Computed values

orthorhombic Co6In5Al (Cmmm)
functional: MACE-MPA-0 (machine-learned potential)
softest optical mode frequency at q = 0 (negative if unstable): 85.69 cm⁻¹

monoclinic PbSn5Te6 (C2/m)
functional: PET-OMAD-S (machine-learned potential)
average volume per atom: 31.4 Å3/atom

WIrO4 (Cmmm)
functional: r2SCAN
largest W–ligand distance in the first coordination shell: 2.013 Å

Ba4AsI5 (Immm)
functional: PBEsol
formation enthalpy: -1.81 eV per atom

tetragonal TiNbCu4Al2 (P4/mmm), biaxial ε_∥ = +1%, (001) plane
functional: r2SCAN
density of electronic states g(E) within roughly 0.4 eV on either side of the Fermi level: 0.507 states/eV per atom
spin polarization P close to the Fermi level: 4.66 %
highest spin moment of any atom: 0.728 μ_B
average in-plane normal stress (+ tensile, − compressive): 1.456 GPa

monoclinic LiH3NBr (P21)
functional: OFR2
calculated min. direct gap: 4.725 eV

cubic Cs2ScAgF6 (Fm-3m)
functional: r2SCAN
calculated electronic band gap: 4.16 eV

monoclinic La4SnSbTe2 (P2/m)
functional: r2SCAN
theoretical density: 6.199 g/cm3
mean nearest-neighbor separation: 3.247 Å
unit-cell parameter a: 8.026 Å
cell length b: 4.636 Å
cell length c: 8.029 Å
β (conventional cell): 109.5 deg

Ga5Al3Sb5As3 (Pm)
functional: PET-OMat-S (machine-learned potential)
Voigt–Reuss–Hill shear modulus: 27.25 GPa
Young's modulus (Voigt–Reuss–Hill average): 68.50 GPa
Hill-averaged Poisson ratio: 0.257
Vickers hardness predicted by an empirical model: 4.114 GPa
polycrystalline longitudinal elastic wave velocity v_l: 4.224 km s⁻¹
v_t (polycrystal): 2.416 km s⁻¹

orthorhombic Ta2Zn (Fmmm), under uniaxial strain of -1% in the [010] direction
functional: r2SCAN
unit-cell parameter a: 3.594 Å
cell length b: 4.271 Å
cell length c: 13.12 Å
theoretical density: 14.10 g/cm3
mean nearest-neighbor separation: 2.790 Å
shortest Ta–neighbor distance in the first coordination shell: 2.790 Å

trigonal Ga6P2AsSb3 (P3m1), biaxial ε_∥ = -1%, (0001) plane
functional: HSE06
calculated electronic band gap: 0.31 eV

orthorhombic MoCu3 (Pmmn), lattice fixed to that of MoNi3
functional: LDA
density of electronic states g(E) within roughly 0.2 eV on either side of the Fermi level: 0.842 states/eV per atom

trigonal PbZn5S6 (P3m1)
functional: LDA
remark: doubtful: it includes the strain energy of another functional's geometry
formation enthalpy: -0.75 eV per atom

orthorhombic Be8Ta3Ti (Fmmm)
functional: HSE06
elastic-constant Debye temperature T_D: 636.7 K

trigonal Co2NiPt3 (P3m1)
functional: EAM (force field)
remark: without LO-TO splitting
maximum zone-center phonon frequency (no LO-TO splitting): 298 cm⁻¹

SrCa2Ga4 (Immm)
functional: r2SCAN-L
average volume per atom: 25.7 Å3/atom

cubic Fe12Co3Ni (Pm-3m)
functional: HSE06
calculated electronic band gap: 0.00 eV

monoclinic PbMg2ZnSe4 (Pm)
functional: SevenNet-l3i5 (machine-learned potential)
remark: without LO-TO splitting
maximum zone-center phonon frequency (no LO-TO splitting): 261 cm⁻¹

rhombohedral NiZn2Cu4 (R3m), lattice fixed to that of NiAg2Cu4
functional: optPBE-vdW
density of electronic states g(E) within roughly 0.2 eV on either side of the Fermi level: 0.459 states/eV per atom

monoclinic Mg4CdZnS6 (P2/m), pressure: 2 GPa
functional: HSE06
calculated electronic band gap: 2.50 eV

monoclinic SnF4 (C2/c)
functional: MGGAC
conduction-band effective mass: 0.53 m_0

monoclinic Al4InGaP4As2 (Cm), +4.5% strain along the [001] axis, no transverse cell relaxation
functional: r2SCAN
hole effective mass (harmonic mean over directions): 0.263 m_0
E(ε) − E(0): 19.88 meV per atom
axial stress under uniaxial loading (tensile positive): 6.266 GPa

rhombohedral AgInSe2 (R-3m)
functional: mBEEF
formation enthalpy: -0.33 eV per atom
experiment: AgInSe2 (I-42d): formation enthalpy -241.8 kJ/mol

tetragonal BaVNiP2 (I-4m2), biaxial ε_∥ = +1%, (001) plane
functional: OFR2
density of electronic states g(E) within roughly 0.2 eV on either side of the Fermi level: 0.345 states/eV per atom
spin polarization P close to the Fermi level: 62.71 %
highest spin moment of any atom: 1.152 μ_B